{"compound": "amorphous In-Ga-Zn-O (In:Ga:Zn = 1:4:1)", "system": "O atom (neighbours Ga at 1.92 Å (which has 4 O), In at 2.15 Å (5 O), Ga at 2.18 Å (5 O), In at 2.19 Å (5 O); 2.5 Å from the defect) at an O vacancy (charge +2; the missing O was bonded to 1 In and 2 Ga; nearest metals In at 2.2 Å, Ga at 2.7 Å, Ga at 2.8 Å, In at 3.3 Å and Ga at 3.5 Å)", "method": "LAK ΔSCF on r²SCAN geometries", "remark": "not checked against measurements; a learned potential made the glass; without the cell's charged background, about 0.2 eV higher per unit of positive charge", "core-level O 1s binding-energy shift (relative to its element's mean in the defect-free film) [eV]": 0.09}
{"compound": "calcium and zirconium co-doped Al0.75Sc0.25N, hexagonal BN-like polymorph with planarity enforced, 2.08% and 2.08% of cation sites respectively", "system": "stress-free, one quasi-random Al34Sc12ZrCaN48 cell", "method": "r²SCAN+rVV10", "mean Bader charge of Al [e]": 2.51, "mean Bader charge of Sc [e]": 1.88, "mean Bader charge of Ca [e]": 1.38, "mean Bader charge of Zr [e]": 2.34, "mean Bader charge of N [e]": -2.33}